Simulation summary

With HISS+SOC, we obtain for Ga₄AlAsSb₄ (Imm2) a calculated widest gap in the density of states around EF of 0.998 eV and a calculated HOMO-LUMO gap of 0.998 eV.